Formula & Symmetry & Theory & Volume [Å³/atom] \\
\hline
PtTiS4 & P2/m, monoclinic & r2SCAN+rVV10 & 19.3 \\
HgMoSe2 & P-6m2, hexagonal & r2SCAN+rVV10 & 22.4 \\
CsNi14Al8P2 & P4/mmm & r2SCAN meta-GGA & 13.4 \\
CaAgSF & Pccm, orthorhombic & r2SCAN+rVV10 & 17.0 \\
YO(NO3) & C2/m, monoclinic & HSE06+D3 & 13.0 \\
ThZnAsN & P4/nmm & r2SCAN+rVV10 & 18.6 \\
KSiON & P2_12_12_1, orthorhombic & r2SCAN meta-GGA & 13.5 \\
wurtzite-derived Mg2SbN3 & Cmc2_1, orthorhombic & r2SCANh & 13.4 \\